Simulation summary

nickel monoaluminide (NiAl) (Pm3̄m, #221), nitrogen-oxygen complex with each atom occupying its own nickel vacancy in an off-centre position, CsCl prototype, 108 atoms in the defect-free supercell | r2SCAN (remark: the two sharing one site, which wasn't tried, may be lower) | d(N–O) in the lowest-energy structure found 2.72 Å
transition state of the gas-phase oxygen transfer Ni(CO)3 + N2O → NiO(CO)3 + N2, reaction in the triplet state | ωB97X-D3(BJ) | r_N–O (breaking bond) 1.23 Å | breaking-bond N-O MBO 1.56 | length of the forming Ni–O bond 3.35 Å | Mayer's bond order for the nascent nickel-oxygen bond 0.04
reactant complex of the gas-phase oxygen transfer Rh(acac)(CO) + N2O → RhO(acac)(CO) + N2, singlet; acac: acetylacetonate | ωB97X-D3(BJ) | distance between the N and O atoms whose bond is broken in the reaction 1.18 Å | Mayer bond order of the N–O bond broken in the reaction 1.84 | Rh–O distance (bond formed in the reaction) 4.28 Å | rhodium-oxygen bond order from Mayer analysis for the bond that the reaction forms 0.03
reactant complex of the gas-phase oxygen transfer Rh(acac) + N2O → RhO(acac) + N2, triplet; acac: acetylacetonate | ωB97X-D3(BJ) | distance between the N and O atoms whose bond is broken in the reaction 1.18 Å | Mayer bond order of the N–O bond broken in the reaction 1.83 | Rh–O distance (bond formed in the reaction) 4.33 Å | rhodium-oxygen bond order from Mayer analysis for the bond that the reaction forms 0.04